We ran PBEsol on Mg3MnO4 (I4/mmm) (remark: not the ground state) and found that its transverse acoustic velocity vT in polycrystalline form is 4.937 km s⁻¹ and its ΘD (elastic) is 762.2 K. We ran SevenNet-0 (machine-learned potential) on Sr4Zn4BiAs3F4 (I4mm) and found that its transverse acoustic velocity vT in polycrystalline form is 1.758 km s⁻¹ and its ΘD (elastic) is 213.9 K. When Sr2CaSe3 (Cmcm) is calculated with MACE-MPA-0 (machine-learned potential), the transverse acoustic velocity vT in polycrystalline form is 2.453 km s⁻¹ and the ΘD (elastic) is 260.9 K. We ran SevenNet-0 (machine-learned potential) on MnCu5Ge2 (Amm2) (remark: not the ground state) and found that its transverse acoustic velocity vT in polycrystalline form is 1.172 km s⁻¹ and its ΘD (elastic) is 169.5 K. We ran MACE-MPA-0 (machine-learned potential) on Rb2Li2Zn2TeS3 (C2) and found that its transverse acoustic velocity vT in polycrystalline form is 1.869 km s⁻¹ and its ΘD (elastic) is 211.3 K. We ran r2SCAN on Fe4Pt5Ni (P4/mmm) and found that its transverse acoustic velocity vT in polycrystalline form is 2.429 km s⁻¹ and its ΘD (elastic) is 337.9 K. When LiMgSc8Ag2Zn4 (P2/m) is calculated with MACE-MPA-0 (machine-learned potential), the transverse acoustic velocity vT in polycrystalline form is 2.676 km s⁻¹ and the ΘD (elastic) is 327.6 K. When SnGe8C (Cm) is calculated with MACE-MPA-0 (machine-learned potential), the transverse acoustic velocity vT in polycrystalline form is 2.414 km s⁻¹ and the ΘD (elastic) is 287.0 K. When CdHgZn2TeSe3 (Pm) is calculated with GAM, the transverse acoustic velocity vT in polycrystalline form is 1.659 km s⁻¹ and the ΘD (elastic) is 177.6 K. When Co2Ni3Pd3 (P2/m) is calculated with EAM (force field), the transverse acoustic velocity vT in polycrystalline form is 2.304 km s⁻¹ and the ΘD (elastic) is 330.8 K. When La4PdPtN4 (Cmmm) is calculated with SevenNet-l3i5 (machine-learned potential), the transverse acoustic velocity vT in polycrystalline form is 2.239 km s⁻¹ and the ΘD (elastic) is 283.8 K. We ran PBEsol on Mg3Pb4Se7 (C2/m) and found that its transverse acoustic velocity vT in polycrystalline form is 2.047 km s⁻¹ and its ΘD (elastic) is 231.6 K. When Ta2Ti2Cu3 (P3m1) is calculated with HSE06, the transverse acoustic velocity vT in polycrystalline form is 2.296 km s⁻¹ and the ΘD (elastic) is 312.0 K. We ran SevenNet-0 (machine-learned potential) on Cs2Ru4AsP3 (Amm2) and found that its transverse acoustic velocity vT in polycrystalline form is 1.747 km s⁻¹ and its ΘD (elastic) is 203.0 K. We ran PET-OMat-S (machine-learned potential) on Mg3HgTe2Se2 (Cmm2) and found that its transverse acoustic velocity vT in polycrystalline form is 1.747 km s⁻¹ and its ΘD (elastic) is 185.2 K. We ran PBEsol on SrZrSb2O8 (Cmmm) and found that its transverse acoustic velocity vT in polycrystalline form is 3.561 km s⁻¹ and its ΘD (elastic) is 499.8 K.